Simulation summary

At the DD-RSH-CAM level, ordered Cd0.5Hg0.5S [Cm, monoclinic] (in the unit cell of MgHgS2) shows a calculated smallest valence-to-conduction band gap at the same k-point of 1.609 eV. According to HSE06, Rh2CuPb [Fm-3m, cubic] has a DOS near E_F (about ±0.2 eV) of 0.303 states/eV per atom and a ⟨v_F⟩ of 6.755 10⁵ m/s. At the r²SCAN level, Ca10CuAg [I4/mmm, tetragonal] (+1.2% (110) biaxial strain) shows an a-axis length of 5.339 Å, a lattice parameter c of 30.99 Å, a ρ_calc of 2.151 g/cc, a mean distance to the closest neighbouring atom of 3.463 Å, a minimum first-shell coordination distance d_min of Ag of 3.184 Å and a longest Ag bond length in the first coordination shell of 3.184 Å. According to PBEsol, Zn2VO4 [C2/m, monoclinic] has a longitudinal sound velocity v_l (polycrystalline) of 5.273 km s⁻¹, an aggregate shear-wave velocity V_S of 2.643 km s⁻¹ and a Debye temperature Θ_D from the average sound velocity of 394.9 K. According to mBEEF, Rb2H2Te [C2/c, monoclinic] has a calculated E_gap of 3.71 eV. At the LDA level, AgGa2AsTe2 [I-4m2] (remark: without LO-TO splitting) shows an ω_max(Γ) of 253 1/cm. At the HSE06 level, Ta3Ru [P4/mmm] shows an average volume per atom of 16.8 Å³/atom. At the PET-OMAD-S (machine-learned potential) level, Y2Pt3PdAl2 [P3m1] shows a lowest Γ-point phonon frequency excluding acoustic modes (imaginary reported as negative) of 67.08 1/cm.